DFT results

[r2SCAN meta-GGA] Sr₂FeAl₃O₈ (011) surface (space group #4): surface energy per unit area = 1.3 J/m²
[r2SCAN+rVV10] Ba₂PrPt (space group #129): formation energy per atom = -0.5 eV/atom
[HSE06 hybrid DFT] BiSbSe₃ (space group #62): average in-plane hole effective mass (HSE06) = 1.11 m_e
[r2SCAN meta-GGA] Mg₂BiN (space group #63): ρ_calc = 5.96 g/cm^3, signed distance to the hull of all other phases (positive above) = 102 meV/atom, atomisation energy per atom = 3.17 eV/atom, Fermi-level density of states = 0.23 per eV per atom
[HSE06 hybrid DFT] RbNaS (space group #129): computed minimum direct energy gap = 3.55 eV, computed band gap with SOC = 3.43 eV
[r2SCAN meta-GGA] Zr10Sn3Sb3 (space group P-62m): ρ_calc = 7.49 g/cm^3, signed distance to the hull of all other phases (positive above) = 10 meV/atom, atomisation energy per atom = 5.36 eV/atom, Fermi-level density of states = 0.61 per eV per atom
[r2SCAN meta-GGA] Pd2Te (space group Pnma), (001) surface: surface energy per unit area = 0.5 J/m²
[r2SCAN, for the best-conducting or the mean polarisation] half-Heusler MgAuSn: first plasmon energy Ep (best-conducting or mean polarisation) = 2.13 eV
[DFT-LDA] Ni5Rh4 (space group I4/mmm), (301) surface: work function Φ = 5.5 eV
[HSE06 hybrid DFT] ZnGaAsS (space group #160): computed energy band gap = 1.9 eV
[r2SCAN meta-GGA] H-lanthanum borate (111̄) surface: surface energy per unit area = 0.6 J/m²
[HSE06 hybrid DFT] MgGaAlTe₄ (space group #82): computed minimum direct energy gap = 2.55 eV
[HSE06 hybrid DFT] Na2Zn11Mo12O48 (space group P1): atomic volume = 15 Å³ per atom
[HSE06 hybrid DFT] lithium niobate-type magnesium titanate: magnetic moment per atom = 0.0 Bohr magnetons per atom
[Ziman's formula (on r2SCAN's electron-phonon coupling, with PBEsol's spin-orbit correction)] Hf₂InN (space group #194): d ln ρe-ph/dT at T = 300 K (r2SCAN, SOC-corrected where applicable) = 0.385 % per K
[r2SCAN meta-GGA] Mg2Si2AsP3 (space group C2), (101) surface: surface energy per unit area = 0.9 J/m²
[r2SCAN meta-GGA] Y2CuAu (space group P21/m): magnetic moment per atom = 0.0 Bohr magnetons per atom
[r2SCAN+rVV10] KSnO₂ (001) surface (space group #14): ionization potential = 3.4 eV
[r2SCAN+rVV10] aluminum antimonide (space group #216): B0 = 57 GPa [measured: bulk modulus 59.3 GPa (single crystal, 300 K)]
[HSE06 hybrid DFT] Ca3BiP (space group Pm-3m): computed energy band gap = 0.6 eV
[HSE06 hybrid DFT] silver diphosphide (space group #14): computed energy band gap = 1.2 eV
[r2SCAN meta-GGA] KNbAs₂O₈ (space group #14): high-frequency dielectric constant = 2.91, lowest Γ-point optical vibrational wavenumber = 27 cm-1, highest Γ-point phonon frequency including LO–TO splitting = 1013 cm-1
[r2SCAN meta-GGA] NaInSe₂ (space group #166), temperature: 300, carriers: electrons, doping: 19: AMSET electron mobility along the second-best axis at 300 K = 56 cm² V⁻¹ s⁻¹, polar optical phonon (POP) fraction of intrinsic electron scattering at 300 K = 99 %, 1/τ_POP (electrons, pure crystal, 300 K) = 97.2 per ps, electron drift mobility μ computed using AMSET at a carrier density of 10¹⁹ cm⁻³ and 300 K = 103 cm² V⁻¹ s⁻¹, electron conductivity σn at 300 K (10¹⁹ electrons/cm³, AMSET) = 165 S/cm, peak n-type thermoelectric power factor S²σ at 300 K along the most favorable axis, from AMSET = 25.1 μW/(cm K²)
[perturbation theory (r2SCAN)] Nb₂Te₉ (space group #2): ion-clamped dielectric constant passed to AMSET = 13.4